Computed values

* Ni4Pd2O9 in P-3c1, #165: HSE06 hybrid DFT calculated bandgap energy 0.00 eV
* SrAg2V4O12 in P4/nbm, #125: r2SCAN meta-GGA effective hole mass parallel to the ab plane 9.2 mₑ, effective mass of holes in the c direction 8.7 mₑ
* Hf2Co3Ga in P6_3/mmc, #194: r2SCAN meta-GGA reflectance dip wavelength 600 nm, R_min at the reflectivity dip 54 %
* Pt2RhO6 in C2/m, #12: r²SCAN+rVV10 E_f -0.65 eV per atom